First-principles data

Cs2Cd2Br5Cl (I4/mmm); r2SCAN; mixing energy relative to CsCdCl₃ and CsCdBr₃ in the Pm3̄m structure: 3.346 meV atom⁻¹